Calculated properties

Cu₂BeSnTe₄ (space group I4̄, #82) by AMSET without the carriers' screening of phonons (r2SCAN's bands fitted to HSE06's, with spin-orbit coupling) => Seebeck coefficient with 10¹⁹ electrons per cm³ at 900 K by AMSET -345 μV/K, rate at which polar phonons scatter electrons in the pure crystal at 900 K 35.1 per ps, share of polar phonons in the pure crystal's scattering of electrons at 900 K 77 %
BaCaSn (space group Pnma), temperature: 900, bands: hse06, carriers: electrons, doping: 19 by AMSET without the carriers' screening of phonons (r2SCAN's bands fitted to HSE06's, with spin-orbit coupling) => Seebeck coefficient with 10¹⁹ electrons per cm³ at 900 K by AMSET -299 μV/K, peak power factor with electrons at 900 K by AMSET 6.6 μW/(cm K²), peak power factor with electrons at 900 K by AMSET along the best axis 12.8 μW/(cm K²), ratio of the best axis's peak power factor with electrons at 900 K by AMSET to the worst axis's at that doping 3.8, peak figure of merit with electrons at 900 K for an assumed lattice 0.46
Zn₂TeSe (space group I4̄2d, #122) by AMSET without the carriers' screening of phonons (r2SCAN's bands fitted to HSE06's, with spin-orbit coupling) => Seebeck coefficient with 10¹⁹ electrons per cm³ at 900 K by AMSET -189 μV/K, rate at which polar phonons scatter electrons in the pure crystal at 900 K 92.6 per ps, share of polar phonons in the pure crystal's scattering of electrons at 900 K 93 %, conductivity with 10¹⁹ electrons per cm³ at 900 K by AMSET 149 S/cm
La2ZnO4 (space group P42/ncm), temperature: 900, bands: hse06, carriers: electrons, doping: 19 by AMSET without the carriers' screening of phonons (r2SCAN's bands fitted to HSE06's, with spin-orbit coupling) => Seebeck coefficient with 10¹⁹ electrons per cm³ at 900 K by AMSET -386 μV/K, peak power factor with electrons at 900 K by AMSET 2.3 μW/(cm K²), peak power factor with electrons at 900 K by AMSET along the best axis 3.0 μW/(cm K²), ratio of the best axis's peak power factor with electrons at 900 K by AMSET to the worst axis's at that doping 3.5, peak figure of merit with electrons at 900 K for an assumed lattice 0.18